With r2SCAN meta-GGA, we obtain for MgCdS2 [Pna21, #33] a r.m.s. amplitude of vibration of sulfur parallel to the a axis at 298 K of 0.111 Å, a S rms displacement from equilibrium along b, ⟨u_b²⟩^(1/2), at 298 K of 0.110 Å and a S c-axis RMS displacement at 298 K of 0.114 Å.

Calculations on NiGaF6 [R-3, #148] with r²SCAN+U yield a Ni c-axis RMS displacement at 298 K of 0.070 Å, a r.m.s. amplitude of thermal vibration of Ni transverse to the c-axis at T = 298 K of 0.071 Å, a Ga c-axis RMS displacement at 298 K of 0.071 Å, a r.m.s. amplitude of thermal vibration of Ga transverse to the c-axis at T = 298 K of 0.074 Å, a F c-axis RMS displacement at 298 K of 0.100 Å and a r.m.s. amplitude of thermal vibration of F transverse to the c-axis at T = 298 K of 0.097 Å.

Calculations on scandium(III) telluride (Sc2Te3) [P-31c, #163] with r²SCAN+rVV10 yield a Sc c-axis RMS displacement at 298 K of 0.098 Å, a r.m.s. amplitude of thermal vibration of Sc transverse to the c-axis at T = 298 K of 0.101 Å, a Te c-axis RMS displacement at 298 K of 0.099 Å and a r.m.s. amplitude of thermal vibration of Te transverse to the c-axis at T = 298 K of 0.097 Å.

Calculations on SrCa3Te4 [Cmmm, #65] with r²SCAN+rVV10 yield a r.m.s. amplitude of vibration of strontium parallel to the a axis at 298 K of 0.104 Å, a Sr rms displacement from equilibrium along b, ⟨u_b²⟩^(1/2), at 298 K of 0.105 Å, a Sr c-axis RMS displacement at 298 K of 0.102 Å, a r.m.s. amplitude of vibration of calcium parallel to the a axis at 298 K of 0.110 Å, a Ca rms displacement from equilibrium along b, ⟨u_b²⟩^(1/2), at 298 K of 0.111 Å and a Ca c-axis RMS displacement at 298 K of 0.110 Å.

Calculations on Ca2Cu [Pnma, #62] with r²SCAN+rVV10 yield a r.m.s. amplitude of vibration of calcium parallel to the a axis at 298 K of 0.128 Å, a Ca rms displacement from equilibrium along b, ⟨u_b²⟩^(1/2), at 298 K of 0.133 Å, a Ca c-axis RMS displacement at 298 K of 0.133 Å, a r.m.s. amplitude of vibration of copper parallel to the a axis at 298 K of 0.140 Å, a Cu rms displacement from equilibrium along b, ⟨u_b²⟩^(1/2), at 298 K of 0.114 Å and a Cu c-axis RMS displacement at 298 K of 0.130 Å.

With r2SCAN meta-GGA, we obtain for 9R-barium metasilicate a Ba c-axis RMS displacement at 298 K of 0.074 Å, a r.m.s. amplitude of thermal vibration of Ba transverse to the c-axis at T = 298 K of 0.064 Å, a Si c-axis RMS displacement at 298 K of 0.053 Å, a r.m.s. amplitude of thermal vibration of Si transverse to the c-axis at T = 298 K of 0.064 Å, an O c-axis RMS displacement at 298 K of 0.067 Å and a r.m.s. amplitude of thermal vibration of O transverse to the c-axis at T = 298 K of 0.073 Å.

With r2SCAN meta-GGA, we obtain for KGa(SeO3)2 [Pnma] a r.m.s. amplitude of vibration of potassium parallel to the a axis at 298 K of 0.124 Å, a K rms displacement from equilibrium along b, ⟨u_b²⟩^(1/2), at 298 K of 0.135 Å, a K c-axis RMS displacement at 298 K of 0.135 Å, a r.m.s. amplitude of vibration of gallium parallel to the a axis at 298 K of 0.082 Å, a Ga rms displacement from equilibrium along b, ⟨u_b²⟩^(1/2), at 298 K of 0.072 Å and a Ga c-axis RMS displacement at 298 K of 0.090 Å.

Calculations on TiTaAl [P63/mmc, #194] with r2SCAN meta-GGA yield a Ti c-axis RMS displacement at 298 K of 0.071 Å, a r.m.s. amplitude of thermal vibration of Ti transverse to the c-axis at T = 298 K of 0.063 Å, a Ta c-axis RMS displacement at 298 K of 0.056 Å, a r.m.s. amplitude of thermal vibration of Ta transverse to the c-axis at T = 298 K of 0.057 Å, an Al c-axis RMS displacement at 298 K of 0.073 Å and a r.m.s. amplitude of thermal vibration of Al transverse to the c-axis at T = 298 K of 0.069 Å.

With r2SCAN meta-GGA, we obtain for Pt2AuS4 [P2/m, #10] a r.m.s. amplitude of vibration of sulfur parallel to the a axis at 298 K of 0.084 Å, a S rms displacement from equilibrium along b, ⟨u_b²⟩^(1/2), at 298 K of 0.079 Å and a S c-axis RMS displacement at 298 K of 0.083 Å.

Calculations on perovskite YRuO3 with r2SCAN meta-GGA yield a r.m.s. amplitude of vibration of oxygen parallel to the a axis at 298 K of 0.073 Å, an O rms displacement from equilibrium along b, ⟨u_b²⟩^(1/2), at 298 K of 0.079 Å and an O c-axis RMS displacement at 298 K of 0.075 Å.

With r²SCAN+rVV10, we obtain for Y2ScIn3Se6 [C2/m] a r.m.s. amplitude of vibration of yttrium parallel to the a axis at 298 K of 0.092 Å, an Y rms displacement from equilibrium along b, ⟨u_b²⟩^(1/2), at 298 K of 0.093 Å, an Y c-axis RMS displacement at 298 K of 0.115 Å, a r.m.s. amplitude of vibration of scandium parallel to the a axis at 298 K of 0.096 Å, a Sc rms displacement from equilibrium along b, ⟨u_b²⟩^(1/2), at 298 K of 0.095 Å and a Sc c-axis RMS displacement at 298 K of 0.112 Å.

Calculations on SrB2S4 [P21/c, #14] with r2SCAN meta-GGA yield a r.m.s. amplitude of vibration of sulfur parallel to the a axis at 298 K of 0.096 Å, a S rms displacement from equilibrium along b, ⟨u_b²⟩^(1/2), at 298 K of 0.093 Å and a S c-axis RMS displacement at 298 K of 0.093 Å.